Calculated properties

TaAgNiCu (I-4m2), on the lattice of TaRhNiCu
functional: r2SCAN
magnetization M: 0.16 Bohr magnetons per atom

tetragonal Ag2CdI4 (silver cadmium iodide) (P-42m)
functional: r2SCAN
lowest Γ-point phonon frequency excluding acoustic modes (imaginary reported as negative): 24.97 1/cm
relative permittivity εr (electronic contribution, averaged over directions): 4.324
directionally averaged long-wavelength refractive index: 2.079
linear birefringence (e-ray index minus o-ray index): 0.008